Calculated properties

At the r2SCAN meta-GGA level, Au2Ag3Pt2 [C2/m] shows a resistivity times mean free path along worst axis of 16.7 ×10⁻¹⁶ Ω m².
According to r2SCAN meta-GGA, AuPtCaGe2 [P4/nmm] has a resistivity times mean free path along worst axis of 18.9 ×10⁻¹⁶ Ω m².